DFT results

LiBiHf2O6 (space group R3) by PBE+U => computed band gap 3.08 eV
CrTiCN (space group Cm) by DFT (PBE) => magnetic moment per atom 0.00 μ_B/atom
Ga4SbAs2P (space group P-42m) by DFT (PBEsol) => cell volume per atom 23.4 Å^3/atom
Sn2PbSi5 (space group Cmm2), under biaxial strain of -2% in the (001) plane by r2SCAN meta-GGA => lattice constant a 8.082 Å, cell length b 8.198 Å, cell parameter along the c axis 6.029 Å, mass density 4.864 g/cm3, mean nearest-neighbour (NN) spacing 2.468 Å, minimum first-shell distance around Pb 2.598 Å
boron nitride (space group F-43m), at p = 1.5 GPa by DFT (PBE) => directionally averaged hole effective mass (harmonic mean) 0.523 m₀
Ba3ZrTi2O9 (space group P4mm), -0.5% [001] uniaxial strain by DFT (PBEsol) => cell volume per atom 13.3 Å^3/atom
NbMoO5 (space group Amm2) by HSEsol => largest atomic spin magnetic moment 0.381 μB
W3MoS6Te2 (space group Pm) by GLLB-SC => average electron effective mass 0.68 m₀
Al3B5N8 (space group Pmm2), at p = 8 GPa by HSE06@PBE => computed band gap 3.68 eV
SrCaZr2O6 (space group P4/mmm) by DFT (PBEsol) => cell volume per atom 13.9 Å^3/atom
ScIn2AlN4 (space group P-42m), in the unit cell of ScGa2AlN4 by DFT (PBE) (remark: doubtful) => directionally averaged hole effective mass (harmonic mean) 1.241 m₀
SbScSeTe2 (space group R3m) by PET-OMAD-S (machine-learned potential) (remark: doubtful: it includes the strain energy of another functional's geometry) => formation enthalpy -0.76 eV per atom
In2Ga2As3Sb (space group R3m), +0.75% [0001] uniaxial strain by DFT (PBEsol) => lattice constant a 4.219 Å, cell parameter along the c axis 42.05 Å, mass density 5.500 g/cm3, mean nearest-neighbour (NN) spacing 2.550 Å, minimum first-shell distance around As 2.470 Å, longest As–X distance (X = first-shell neighbor) 2.624 Å
HfSe2, sheet, +1% biaxial strain in its plane by DFT (PBEsol) => mean nearest-neighbour (NN) spacing 2.663 Å, separation of the outermost nuclei along the surface normal 3.107 Å, minimum first-shell distance around Se 2.663 Å, longest Se–X distance (X = first-shell neighbor) 2.663 Å
HfSiGe2 (space group P-4m2) by PET-OMat-S (machine-learned potential) => cell volume per atom 25.1 Å^3/atom
wurtzite CdSe (space group P63mc) by DFT (PBEsol) => mass density 5.624 g/cm3, mean nearest-neighbour (NN) spacing 2.636 Å, lattice constant a 4.308 Å, cell parameter along the c axis 7.031 Å, average of the 4 shortest interatomic distances from the Se site 2.638 Å; vs experiment: density = 5.75 g/cm³ (300 K), a = 4.3, c = 7.01 Å (wurtzite, 300 K)
Pt3NiAl4 (space group R3), +2% uniaxial strain along [1-100], other dimensions held by DFT (PBEsol) => strain energy 4.957 meV/atom, tension-positive uniaxial stress 5.634 GPa
WMoS4 (space group Pm) by LAK (remark: doubtful: it includes the strain energy of another functional's geometry) => formation enthalpy -0.89 eV per atom
Hf2Ti2C3N (space group R-3m), -1.5% [0001] uniaxial strain by DFT (PBE) => average transverse strain 0.302 %
In2Ga3PSb4 (space group R3m), under biaxial strain of -2% in the (10-10) plane by PET-MAD-S 1.6 (machine-learned potential) => cell volume per atom 28.8 Å^3/atom
rock-salt calcium sulfide (space group Fm-3m), +1% [001] uniaxial strain by DFT (PBE) => mass density 2.548 g/cm3, mean nearest-neighbour (NN) spacing 2.854 Å, minimum first-shell distance around S 2.854 Å, longest S–X distance (X = first-shell neighbor) 2.887 Å, average transverse strain -0.159 %; vs experiment: unstrained CaS (oldhamite, Fm-3m): density = 2.602 g/cm³ (at STP)
Re2S3Te (space group P3m1) by PBE+D3(BJ) => formation enthalpy -0.26 eV per atom
ZrTiSe4, two-dimensional structure, biaxially strained in plane by +1% by DFT (PBE) => work function 5.31 eV
TaHfC (space group P3m1) by r2SCAN meta-GGA => mass density 13.80 g/cm3, mean nearest-neighbour (NN) spacing 2.225 Å, lattice constant a 3.177 Å, cell parameter along the c axis 5.112 Å, average of the 3 shortest interatomic distances from the Hf site 2.275 Å